DFT results

As [C2/m] / r2SCAN+D3(BJ) / mean As-site bond distance (CN = 3): 2.512 Å
LiAsO2 [P21/m] / HSE06+D3 / mean As-site bond distance (CN = 3): 1.813 Å